First-principles data

Within RPBE//rev-vdW-DF2, Al(CH3)3 adsorbed on Al-terminated γ-TiAl(110) precovered with 3.7 CH3CH(CH3)O per nm² (slab cell with a surface area of 1.37 nm²) (remark: the same calculation in rev-vdW-DF2 missed its lab check on clean surfaces; an adsorbed state may be short-lived; it may split as it lands; the search may have missed a lower arrangement of the layer) is found to have an adsorption energy (negative if bound) of 0.18 eV.

Within rev-vdW-DF2, CH3N(CH3)CHCH2 adspecies on the Al termination of Ni2Al3(10-11) (remark: this method missed its lab check) is found to have an adsorption energy (negative if bound) of -2.22 eV and a formation energy (against CH4(g), NH3(g) and H2(g)) of 2.20 eV.

F-precovered Rh(111) (11.9 F per nm²) with adsorbed BH3 (slab cell with a surface area of 1.01 nm²) was studied in RPBE//rev-vdW-DF2 (remark: the same calculation in rev-vdW-DF2 missed its lab check on clean surfaces), where its adsorption energy (negative if bound) equals -0.10 eV and its change in adsorption energy from the clean surface (positive if weaker) equals 1.94 eV.

Within HSE06-D3//r2SCAN+rVV10, PH3 adsorbed on Si(111), with one OH on each top Si atom (coverage 0.87 per nm², intact) (remark: not checked against measurements; an idealized termination) is found to have an adsorption energy (negative if bound) of -0.35 eV.

Within rev-vdW-DF2, Zn(C2H5)2 on Mo(110) with 2.9 preadsorbed (CH3)3CN per nm² (slab cell with a surface area of 1.75 nm²) (remark: this method missed its lab check on clean surfaces; an adsorbed state may be short-lived; only a state on top of the layer, and a chemisorbed one may have been missed; it may split as it lands) is found to have an adsorption energy (negative if bound) of -0.39 eV.

Within RPBE-D3//r2SCAN+rVV10, SiMe2(NMe2)2 adsorbed on bare β-Si3N4(0001) (undissociated, 0.67 molecules/nm²) (remark: not checked against measurements; the surface is metastable, as it has a lower form; at best metastable, as a reacted form is lower in r2SCAN+rVV10) is found to have an adsorption energy (negative if bound) of -3.07 eV.

Within RPBE-D3//r2SCAN+rVV10, aniline adsorbed on GaAs(100)-(2×2), ending in As-S pairs (coverage 0.78 per nm², intact) (remark: not checked against measurements) is found to have an adsorption energy (negative if bound) of -0.59 eV.

adsorbed Si3H8 on the silicon-terminated (10-12) surface of TaSi2 already bearing 7.9 CH3 per square nanometer (slab cell with a surface area of 1.53 nm²) was studied in RPBE//rev-vdW-DF2 (remark: the same calculation in rev-vdW-DF2 missed its lab check on clean surfaces; the surface itself rearranges; the layer rearranges into a lower form than its reference; an adsorbed state may be short-lived; it may split as it lands; the layer has a lower arrangement that the search missed), where its adsorption energy (negative if bound) equals 0.26 eV.

Si2Cl6 adsorbed on Si-terminated PtSi(011) (axes b < a < c) precovered with 3.8 CH2CHCH2 per nm² (1.58 nm² cell) was studied in r2SCAN+rVV10//rev-vdW-DF2 (remark: the same calculation in rev-vdW-DF2 missed its lab check on clean surfaces), where its adsorption energy (negative if bound) equals -0.66 eV and its change in adsorption energy from the clean surface (positive if weaker) equals -0.09 eV.

NbBr5 adsorbed on the Si-terminated NbSi2(10-12) surface pre-covered by 7.8 Cl nm⁻² (slab cell with a surface area of 1.53 nm²) was studied in rev-vdW-DF2 (remark: this method missed its lab check on clean surfaces; the surface itself rearranges; an adsorbed state may be short-lived; the layer has a lower arrangement that the search missed), where its adsorption energy (negative if bound) equals -0.49 eV.

the PF3 adsorbate on a Ni/Si-terminated NiSi(010) slab (bulk axes b < a < c) was studied in rev-vdW-DF2 (remark: this method missed its lab check), where its adsorption energy (negative if bound) equals -1.04 eV and its formation energy (against HF(g), PH3(g) and H2(g)) equals -2.44 eV.

H-precovered Ir(211) (5.5 H per nm²) with adsorbed IrF6 (slab cell with a surface area of 1.09 nm²) was studied in r2SCAN+rVV10//rev-vdW-DF2 (remark: the same calculation in rev-vdW-DF2 missed its lab check on clean surfaces), where its adsorption energy (negative if bound) equals -2.55 eV.